Crystal  Method  Remark  Δ_rE for separately adsorbed species [eV]
Hf(NH)* → HfN* + H* on the Hf/N-terminated HfN(100) surface  RPBE//rev-vdW-DF2  this method puts whole depositions too far uphill; the program warned about an electronic state  -0.10